Computed values

gas-phase reaction CH3CH2C(O)CHCHCCH → CHCCHCHCO + C2H5 by RPBE//PBE0-D3(BJ) => ΔH_298K of reaction 256.1 kJ mol⁻¹